DFT results

hafnium diantimonide (space group P4/nmm, No. 129)
functional: DFT-r2SCAN
mean Bader charge on hafnium atoms: 1.52 e
mean Bader charge on antimony atoms: -0.76 e

Cu2Au3 (space group I4/mmm, No. 139)
functional: DFT-r2SCAN
Cu 3d orbital occupancy per atom: 9.8
centre of gravity of the occupied Cu 3d states with respect to the Fermi energy: -2.53 eV
Au 5d orbital occupancy per atom: 9.8
centre of gravity of the occupied Au 5d states with respect to the Fermi energy: -4.68 eV

K6SnI8 (space group Fm-3m)
functional: r2SCAN+rVV10 shifted to the HSE06 gap
direct absorption edge (α = 10 μm⁻¹): 3.83 eV
linear absorption coefficient (direct transitions, 589 nm): 0.00 per μm
ideal solar cell efficiency η (thickness L = 0.5 μm, direct absorption): 0.3 %

NbPd6Pt2 (space group C2/m, No. 12)
functional: DFT-r2SCAN
real part of the dielectric function at 633 nm: -7.1
imaginary part of the dielectric function at 633 nm: 31

BaCu2V2O8 (space group P-1, No. 2)
functional: r2SCAN+U
theoretical bandgap: 1.94 eV

Ti3FeAs2 (space group P-4m2, No. 115)
functional: DFT-r2SCAN
K0: 145 GPa

Zr3MnSi2 (space group Pnma, No. 62)
functional: DFT-r2SCAN
density of states at the Fermi level: 0.56 per eV per atom

P2TeS8 (space group C2/m)
functional: r2SCAN+rVV10
hole DOS effective mass: 4.5 m_0
effective valence band density of states (300 K): 2.4e+20 cm⁻³
VB1–VB2 splitting: 0.23 eV

CrRh2Pd (space group R-3m)
functional: DFT-r2SCAN
principal component of the electric field gradient at the chromium site: -1.86 ×10²¹ V/m²
ηQ(Cr): 0.81
unsigned quadrupole coupling constant (QCC) of Cr: 6.74 MHz
highest Cr NQR frequency: 3.72 MHz
principal component of the electric field gradient at the rhodium site: -1.19 ×10²¹ V/m²
ηQ(Rh): 0.66

NiGaTeO6 (space group P-31c, No. 163)
functional: r2SCAN+U
VB1–VB2 splitting in the spin channel of the VBM: 0.00 eV

Y2Pt4GaAl3 (space group P-4m2, No. 115)
functional: DFT-r2SCAN
Y-4d N(EF) per eV per Y atom: 0.83
Pt-5d N(EF) per eV per Pt atom: 0.22
Ga-4s N(EF) per eV per Ga atom: 0.027
Ga-4p N(EF) per eV per Ga atom: 0.65
Al-3p N(EF) per eV per Al atom: 0.43

ScIrAl2 (space group Cmcm, No. 63)
functional: DFT-r2SCAN
K0: 122 GPa

K2MgOs3O12 (space group R-3m)
functional: DFT-r2SCAN
magnetic polarization J: 0.001 T
spin polarization ratio at the Fermi level: -32 %

MoFeSi (space group F-43m, No. 216)
functional: DFT-r2SCAN
R at λ = 450 nm: 53 %
R at λ = 550 nm: 59 %
R at λ = 633 nm: 68 %
R at λ = 650 nm: 69 %

LuNi2O4 (space group Fd-3m)
functional: r2SCAN+U
formation energy from the elements: -1.97 eV per atom

Ag5I4Cl (space group R3m, No. 160)
functional: r2SCAN+rVV10
formation energy from the elements: -0.30 eV per atom

Tl2PbRuF8 (space group P2/m)
functional: r2SCAN shifted to the HSE06 gap
theoretical excess of the optical onset over the energy gap: 1.06 eV
direct absorption edge (α = 10 μm⁻¹): 3.62 eV
linear absorption coefficient (direct transitions, 589 nm): 0.00 per μm
ideal solar cell efficiency η (thickness L = 0.5 μm, direct absorption): 3.8 %

Fe2VSe4 (space group C2/m, No. 12)
functional: r2SCAN+rVV10
nearest-neighbour Fe–Se distance: 2.45 Å
nearest-neighbour V–Se distance: 2.57 Å

Ba6RhPtAu (space group P-31c, No. 163)
functional: DFT-r2SCAN
DOS at EF with SOC: 0.56 per eV per atom

TlSeO4 (space group R32, No. 155)
functional: DFT-r2SCAN
VB1–VB2 splitting: 0.39 eV

KLiPuCl5 (space group C2/c, No. 15)
functional: r2SCAN+rVV10
magnetic polarization J: 0.25 T

copper selenate (space group Pnma, No. 62)
functional: DFT-r2SCAN
⟨V_Bader⟩(Cu): 9.3 Å^3
⟨V_Bader⟩(Se): 8.2 Å^3
⟨V_Bader⟩(O): 14.2 Å^3

Mg3Sc2UN6 (space group C2/m)
functional: DFT-r2SCAN
effective mass of holes in the b direction: 1.5 m_0
hole effective mass at 3° from [101]: 1.6 m_0
hole effective mass at 4° from [10−1]: 3.0 m_0

PuICl2 (space group Cmcm)
functional: r2SCAN+rVV10
volume per atom: 27.2 Å³ per atom

Ba2LuAuO6 (space group Fm-3m)
functional: r2SCAN+SOC
r²SCAN energy gap with spin-orbit interaction: 1.86 eV

Mg2RhIn (space group P63/mmc)
functional: DFT-r2SCAN
imaginary part of the interband dielectric function at 3 eV: 8.1
imaginary part of the interband dielectric function at 5 eV: 4.9

Hf2(PO4)2(SeO4) (space group Cc, No. 9)
functional: DFT-r2SCAN
mean Bader charge on hafnium atoms: 2.85 e
mean Bader charge on phosphorus atoms: 3.92 e
mean Bader charge on selenium atoms: 3.15 e
mean Bader charge on oxygen atoms: -1.39 e

AuGeSe3 (space group C2/m)
functional: r2SCAN+rVV10
K0: 30 GPa

HfFeRhAl (space group F-43m)
functional: DFT-r2SCAN
spin-orbit-corrected cohesive energy E_coh: 5.54 eV per atom

Cs3HIBr (space group P21/m, No. 11)
functional: DFT-HSE06
theoretical bandgap: 3.81 eV

UOIBr2 (space group C2/m, No. 12)
functional: r2SCAN+rVV10 shifted to the HSE06 gap
index of refraction at 589 nm for light polarized 35° from the c-axis: 2.36
refractive index at 589 nm for light polarized at 12° to b: 2.52
na(589 nm): 3.11

Tl2TiI2Br4 (space group I4/mmm, No. 139)
functional: r2SCAN+rVV10
Tl 6s orbital occupancy per atom: 2.0
occupied Tl 6s band centre relative to the VBM: -4.13 eV
Tl 6p orbital occupancy per atom: 0.8
Ti 3d orbital occupancy per atom: 2.5
occupied Ti 3d band centre relative to the VBM: -2.73 eV
I 5p orbital occupancy per atom: 5.2